r²SCAN+rVV10 predicts that pyridine adsorbed on α-cristobalite SiO2(101) with 4.9 single silanols per nm² (molecular adsorbate, areal density 0.61 nm⁻²) has a shortest hydrogen bond donated by surface O-H groups, H···N distance of 1.60 Å.
DD-PBE0 + transition-state theory with r²SCAN prefactors gives interstitial H in loosely packed, low-density amorphous InGaZnO4 (4.75 g/cm³) (site average) (remark: a learned potential made the glass; not checked against measurements; in r2SCAN it would probably ionise first at some sites) a log10 of the hop rate (s⁻¹) for the lowest-barrier H jump between metal atoms, charge state -1, 100 °C of 3.3, a log10 of the hop rate (s⁻¹) for the lowest-barrier H jump between metal atoms, charge state -1, 250 °C of 6.1 and a log10 of the hop rate (s⁻¹) for the lowest-barrier H jump between metal atoms, charge state -1, 400 °C of 7.6.